Hf on Si's site near the interface of monoclinic HfO2(001) on amorphous SiO2 (2.6 Å into the amorphous SiO2 from interface 2, at a site bonded to 4 O, Fermi level at the VBM of monoclinic HfO2, against hcp Hf and Si) was studied in HISS (remark: one site in one model; includes a wider rearrangement of the stack; its depth differs with its charge; a hybrid's energy for a metal is a doubtful reference; not checked against measurements), where its ΔHf (q = +2) equals -4.63 eV.
Substitutional B on the Mg site next to an O vacancy in periclase (magnesia) (charge +3, atom: Mg with 5 O at 1.96 to 2.18 Å, 2.3 Å from the defect) was studied in r²SCAN ΔSCF (remark: such values missed their lab check, which had only other elements; the frozen core may make Mg's shifts 10 to 20% too large), where its EB(Mg 2p) − EB(Mg 2p, perfect crystal) equals 1.67 eV, its Mg 2p initial-state CLS vs. defect-free bulk equals 1.67 eV and its screening contribution to the Mg 2p binding-energy shift with respect to the pristine crystal equals 0.00 eV.
N2H4(ads) on Ir(211) precovered with cyclopentadienyl (Cp) groups at 1.6 per nm² (1.82 nm² cell) was studied in rev-vdW-DF2 (remark: this method missed its lab check on clean surfaces; the clean surface's cell may differ in width), where its adsorption energy penalty vs. the clean surface (positive = weaker binding) equals 0.45 eV.
B on C's site next to Ge on C's site in C (Fd-3m) (charge 0, spin 1/2, about C3v symmetry, nucleus: C with 4 C at 1.52 to 1.55 Å, 5.35 Å from the atom with the most spin, mean of 3 alike) was studied in HSE06 hybrid DFT, where its ¹³C hyperfine tensor eigenvalue with the smallest absolute value equals 2.36 MHz, its ¹³C hyperfine tensor eigenvalue with the second-largest absolute value equals 2.47 MHz, its ¹³C hyperfine tensor eigenvalue with the largest absolute value equals 5.35 MHz and its core polarisation term of the ¹³C isotropic HFCC equals -0.82 MHz.
Substitutional Mg on the Si site next to substitutional P on the C site in 4H-silicon carbide (4H polytype, charge +1, nearly C3v symmetry, local vibrational mode: the highest of 3, mostly of atoms other than the defect's Mg, 2-fold degenerate, in a phonon gap) was studied in r2SCAN meta-GGA (remark: the ground state's spin is unsure), where its kinetic energy fraction of the mode localized on a C neighbor at 2.48 Å from the defect Mg equals 0.66, its squared amplitude of the normalized mass-weighted eigenvector on a nearby Si atom (larger value of 2 such atoms) equals 0.04 and its normalised kinetic energy distribution (KED) weight of the Si atom contributing less to the mode out of 2 nearby equals 0.03.
Within r²SCAN+rVV10, tetragonal (P42/nmc) HfO2 with Sc on 3.12% of the cation sites and V on 3.12% of the cation sites (stress-free, one quasi-random Hf30ScVO64 cell) (remark: this method missed its lab check) is found to have an E − E_Pca2_1 of 45.8 meV per formula unit.
Substitutional W on the Ga site in hexagonal gallium(III) nitride (charge +2, spin 1/2, about Cs symmetry, nucleus: Ga with 4 N at 1.92 to 2.00 Å, 3.27 Å from the atom with the most spin, mean of 2 alike) was studied in PBEsol on HSE06 geometries, where its ⁶⁹Ga quadrupole coupling constant equals 23.4 MHz and its spin-up minus spin-down electron count in the atom's Voronoi cell equals 0.017 electrons.
Within r²SCAN on HSE06 geometries, Pd on Ti's site in rutile TiO2 (P42/mnm) (charge +2, spin 1, about Cs symmetry, nucleus: Pd with 6 O at 1.94 to 1.97 Å, part of the defect, 1.94 Å from the atom with the most spin) (remark: transition-metal guests' couplings missed their lab check; a lower, rearranged state exists; the orbital term is left out, and may be large) is found to have a dipolar ¹⁰⁵Pd hyperfine coupling constant T (A∥ = A_iso + 2T) of -4.17 MHz.
Within PBEsol on r²SCAN geometries, one impact of a neutral 25 eV Ar atom on (110) face of tungsten, initially clean, with 7.1 Cl per nm² added (incident along the normal, on a line that passes 1.48 Å from Cl 1.9 Å above the top and 0.57 Å from W at the top, slab at 0 K) (remark: not checked against measurements; one trajectory, not a mean) is found to have a post-impact energy of the relaxed slab and all species leaving it, kinetic energy excluded, with respect to the original slab and the isolated projectile of 1.59 eV.
Within transition-state theory with Eckart tunneling on ωB97M-V//ωB97X-D3(BJ), the gas-phase protolysis TiCpCl3 + N2H4 → Ti(NH2NH)Cl3 + CpH (remark: this method missed its lab check on rates) is found to have a log10 of the high-pressure-limit rate constant (cm³ molecule⁻¹ s⁻¹) at 100 °C of -29.2, a log10 of the high-pressure-limit rate constant (cm³ molecule⁻¹ s⁻¹) at 200 °C of -26.4, a log10 of the high-pressure-limit rate constant (cm³ molecule⁻¹ s⁻¹) at 300 °C of -24.5 and a log10 of the high-pressure-limit rate constant (cm³ molecule⁻¹ s⁻¹) at 400 °C of -23.1.
The etch reaction SnF4(s) + 2 H2O(g) → SnF2(OH)2(g) + 2 HF(g) of bulk crystalline SnF4 (I4/mmm) was studied in HSE06-D3(BJ)//r²SCAN+rVV10 (remark: only r2SCAN+rVV10 has a lab check's verdict), where its energy change of the overall reaction per etched atom equals 2.13 eV.
Within r²SCAN ΔSCF on r²SCAN+rVV10 geometries, a C atom (in a molecule with no bond to the surface; bonded to 2 H, N and C; one of 4 alike) of intact adsorbed Hf(NEtMe)4 on TMS-functionalized α-cristobalite SiO2(101) with 2.4 O-TMS and 2.4 OH per nm² (coverage 0.61 per nm²) (remark: its lab check passed, but had no case like this; one of several forms of this termination) is found to have a C 1s binding energy (referenced to the vacuum level of the adsorbate-free surface, calibrated to one measured line) of 290.17 eV.
Within r2SCAN meta-GGA, a Ga atom (bonded to 4 O at 1.82 to 1.96 Å) in a-GaZnO (Ga:Zn = 5:1) (defect-free, quenched sample 6) (remark: such values missed their lab check; a learned potential made the glass) is found to have a NQCC C_Q for Ga-71 of -32.9 MHz and an electric field gradient asymmetry parameter of 0.83.
the reaction NiCp(NO)* → Ni(cyclo[CCHCHCHCH])(NO)* + H* on Ni/Si-terminated NiSi(111) precovered with 2.6 N(CH3)2 per nm² (1.16 nm² cell) was studied in harmonic transition-state theory on RPBE//rev-vdW-DF2 (remark: the layer rearranges into a higher form than its reference, and a lower one may exist; a lower path may have been missed; may be too fast, as any rise to the separated fragments isn't counted), where its common logarithm of the reaction probability per surface collision from the gas phase at 300 °C, layer blocking not included equals -19.7.
A Ga atom (bonded to 4 O; 3.82 Å from the defect) at an O vacancy (charge 0; the missing O was bonded to 1 Ga and 3 Zn; nearest metals Zn at 1.6 Å, Zn at 1.6 Å, Zn at 1.9 Å, Ga at 2.2 Å and Ga at 3.2 Å) in amorphous Ga-Zn oxide (Ga:Zn = 1:1) was studied in r2SCAN meta-GGA (remark: not checked against measurements; a learned potential made the glass; with the core hole its sign may differ), where its Ga 1s binding energy shift without final-state effects, relative to the Ga average in the defect-free film equals -0.19 eV and its change in the atom's initial-state Ga 1s binding energy on introducing the defect equals 0.01 eV.
Within harmonic transition-state theory on RPBE//rev-vdW-DF2, Al(CH3CH(CH2)CH3)2(acac)* → Al(CH3CH(CH2)CH3)(acac)* + CH3CH(CH2)CH3* on the Al/Ru-terminated RuAl(110) surface (acac: acetylacetonate) is found to have a log10 of the reverse rate coefficient in s⁻¹ per surface site at 300 °C, for unit coverages of the reacting species of 2.0 and a log10 of the reactive sticking probability at 300 °C of -19.6.
Within HSE06 hybrid DFT, a Ga dangling bond with two As and one O back-bond near the Al2O3/Ga-terminated GaAs(001) interface (0.8 Å into the GaAs from interface 1, the upper cation-terminated (001) face of GaAs against Al2O3, total charge 0, reaction: among the atoms of Ga-H + H′2, a step that breaks Al-H and H-H and forms Ga-H and H-H) (remark: one path at one site in one model; the start was held apart, and is no minimum; not checked against measurements) is found to have a ΔE_rxn of -0.95 eV.
O vacancy in amorphous In–Ga–Zn–O with a cation ratio In:Ga:Zn of 2:1:1 was studied in HSE06 hybrid DFT (remark: a learned potential made the glass; not checked against measurements), where its standard deviation over samples of the barrier to long-range migration out of the deepest site, charge state +2 equals 0.18 eV.
Within harmonic transition-state theory on RPBE//rev-vdW-DF2, PF2(ads) → PF(ads) + F(ads) on Al-terminated NiAl(100) (remark: an adsorbate has partly split; further bonds break past the saddle) is found to have a 200 °C forward rate constant, log10(k/s⁻¹) of 13.0, a 300 °C forward rate constant, log10(k/s⁻¹) of 13.0 and a 400 °C forward rate constant, log10(k/s⁻¹) of 13.0.
the reaction TiCpCl3* → Ti(cyclo[CCHCHCHCH])Cl3* + H* on Al-terminated Al3Ti(110) precovered with 2.9 CH3CH(CH2)CH3 per nm² (1.4 nm² cell) was studied in harmonic transition-state theory on RPBE//rev-vdW-DF2 (remark: the program warned about an electronic state; the layer rearranges into a higher form than its reference, and a lower one may exist; the search may have missed a lower arrangement of the layer; may be too fast, as any rise to the separated fragments isn't counted; the reactant is unbound in this method, so this means little), where its 200 °C forward rate constant, log10(k/s⁻¹) equals -9.6, its 300 °C forward rate constant, log10(k/s⁻¹) equals -5.8 and its 400 °C forward rate constant, log10(k/s⁻¹) equals -3.2.
A Ti atom (in C8H25N4Ti; bonded to 4 N, and to O of the surface) of reacted Ti(NMe2)4 (turned into C8H25N4Ti (with H from the slab, on O)) on OH/NH-terminated β-Si3N4(0001) with 6.0 OH nm⁻² and 6.0 NH nm⁻² (coverage 0.67 per nm²) was studied in PBEsol ΔSCF on r²SCAN+rVV10 geometries (remark: not checked against measurements; the surface is metastable, as it has a lower form; other products may be lower; less sure for a transition metal in a compound), where its core-level Ti 2p3/2 binding-energy shift (relative to Ti bonded to 4 N in gaseous Ti(NMe2)4) equals 0.61 eV.
the polar Pca2₁ phase of Hf0.5Zr0.5O2 with 9.38 cat.% Sc and 9.38 cat.% V (stress-free, one quasi-random Hf13Zr13Sc3V3O64 cell) was studied in r²SCAN+rVV10, where its crystal volume per cation-sublattice site equals 33.33 Å^3 and its average anion off-centering along the polar direction, relative to the fluorite sites equals 0.241 Å.
An O atom (bonded to 2 Si at 1.62 Å with an angle of 129°; 5.3 Å from the defect's centre; 6.3 Å into the amorphous SiO2 from the interface) at an O vacancy (charge 0; 2.7 Å into the amorphous SiO2 from the interface) in a stack of non-crystalline SiO2 on top of a single MoS2 monolayer was studied in PBEsol ΔSCF on HSE06+D3(BJ) geometries (remark: atoms' shifts narrowly missed their lab check; one small model of the interface), where its O 1s binding energy shift with respect to the same atom without the defect equals 0.01 eV, its initial-state O 1s binding energy shift relative to the same atom in the defect-free structure equals 0.02 eV and its final-state contribution to the O 1s core-level shift relative to the same atom without the defect equals -0.01 eV.
Within r2SCAN meta-GGA, the 13 non-hydroxyl O atoms (those within 4 Å of the defect) at interstitial H (charge -1; as a hydroxyl; nearest metals Ga at 2.2 Å, Zn at 2.4 Å, Zn at 2.5 Å, Ga at 2.5 Å and Zn at 2.6 Å) in a-InGaZnO (In:Ga:Zn = 1:2:1) (remark: not checked against measurements; a learned potential made the glass; metals trap two of the electrons, and in HSE06 such forms are almost never as stable as charge +1; includes a lasting rearrangement of the glass; without the cell's charged background, about 0.2 eV higher per unit of positive charge) is found to have an average initial-state O 1s BE shift vs. the same atoms in the defect-free cell of -0.06 eV.